First-principles data

Compound, Space group, Case, Method, Change in volume [%]
CrSi2-type WAl₂, -, at 4 GPa, DFT (r2SCAN), -2.219
rhombohedral CuIn₂Bi, R3m, at 3 GPa, DFT (r2SCAN), -4.771
CsCu2P, I41/amd, at 2 GPa, hybrid DFT (HSE06), -4.535
InB2N3, P63/m, at 2 GPa, r²SCAN+rVV10, -3.906
hexagonal YRu₂Cd₃, P6/mmm, at 15 GPa, DFT (r2SCAN), -9.785
tetragonal ordered K₀.₅Na₀.₅AlGe, P4mm, at 2 GPa, DFT-PBEsol, -6.146
trigonal In₃Al₂BP₆, P3m1, at 6 GPa, DFT (r2SCAN), -6.318
rhombohedral ordered In₀.₂₅Ga₀.₇₅S, R3m, at 8 GPa, r²SCAN+D3(BJ), -13.26
rhombohedral PbGe₃Te₄, R3m, at 3 GPa, hybrid DFT (HSE06), -8.051
hexagonal Mn₃Sn, P6₃/mmc, at 4 GPa, DFT-PBEsol, -2.201
rhombohedral MnRu₂Li, R3̄m, at 6 GPa, DFT-PBEsol, -2.620
tetragonal TaMo₃Ru₁₀Co₂, I4/mmm, at 2.5 GPa, DFT (r2SCAN), -0.800
trigonal Fe₂Ni₃Ge, P3̄m1, at 3 GPa, DFT-PBEsol, -1.565
Li2SrGeSe4, I-42m, at 2 GPa, hybrid DFT (HSE06), -4.910
TiMo3S2Te6, P3m1, at 3 GPa, r²SCAN+rVV10, -6.079
tetragonal MgSn₅O₆, P4mm, at 4.5 GPa, rev-vdW-DF2, -11.70
tetragonal La₂Ir₃RhGe₄, P4̄m2, at 10 GPa, DFT (r2SCAN), -5.427
stannite Cu2HgSiTe4, I-42m, at 1 GPa, hybrid DFT (HSE06), -1.816
Hf2Zr2C3O, R-3m, at 10 GPa, DFT (r2SCAN), -3.989
CaAuBi, P63/mmc, at 4 GPa, DFT (r2SCAN), -7.577
hexagonal Pt₂In, P6₃/mmc, at 5 GPa, DFT (r2SCAN), -2.455
rhombohedral Mg₃Pb₄S₇, R3̄m, at 3 GPa, DFT (r2SCAN), -4.159
Pb2CdSnTe4, R3m, at 1.5 GPa, hybrid DFT (HSE06), -3.033
tetragonal ordered Y₃Ru₂Zn₀.₅Cd₀.₅, P4/mmm, at 2 GPa, DFT (r2SCAN), -2.230